Simulation summary

[PBEsol+D3(BJ)] In₂Ga₂Se₃Te [Pm], freestanding sheet, layer number N = 1 (remark: doubtful: it includes the strain energy of another functional's geometry): E_form = -0.28 eV per atom
[SevenNet-l3i5 (machine-learned potential)] K₂CdSnS₄ [I4̄2m]: E_form = -0.86 eV per atom
[PBEsol] Pd₂AgSb [Fm3̄m]: E_form = -0.31 eV per atom
[PBEsol] perovskite YCrO₃ (remark: not the ground state): E_form = -2.89 eV per atom
[r²SCAN] Mg3Ag3Zn2 [Immm]: E_form = -0.14 eV per atom
[AM05] K4ICl3 [Pm-3m]: E_form = -1.93 eV per atom
[PET-OMat-S (machine-learned potential)] Sr₂MgAg [P4/mmm]: E_form = -0.16 eV per atom
[optB88-vdW] Sr₃VPO₈ [R3m] (remark: doubtful: it includes the strain energy of another functional's geometry): E_form = -3.22 eV per atom
[r²SCAN] Hf₆Al₂N [Fm3̄m]: E_form = -0.59 eV per atom
[r²SCAN] InHfZr4N4 [Cm]: E_form = -1.05 eV per atom
[HSE06] SrCaS₂ [I4₁/amd]: E_form = -2.29 eV per atom
[HSE06] orthorhombic FeSi₂ (remark: doubtful: it includes the strain energy of another functional's geometry): E_form = -0.07 eV per atom; vs experiment: formation enthalpy -19.4 kcal/mol (β-lebeauite, 298 K)